- Bi2S3 (space group P21/m): DD-r²SCANH calculated band gap 1.77 eV; vs experiment: Bi2S3 (orthorhombic, Pnma): band gap 1.25 eV
- C6F2N4S2 (space group P21/c), at a pressure of 6 GPa: HSE06+D3 calculated band gap 1.43 eV
- Co3Pt2PdNi2 (space group Pmmm): optB88-vdW calculated band gap 0.00 eV
- V2O (space group P-3m1): LAK calculated band gap 0.00 eV